{"compound": "trigonal Mn2Ga2S5", "space_group": "P-3m1", "system": "at 300 K", "method": "r2SCAN+rVV10", "median speed of heat-carrying phonons along the lowest-κ direction [km/s]": 1.4, "median relaxation time of heat-carrying phonons along the lowest-κ direction [ps]": 82}
{"compound": "SrAlSi", "space_group": "P-6m2", "method": "r²SCAN", "remark": "without LO-TO splitting", "highest Γ-point phonon frequency [1/cm]": 434}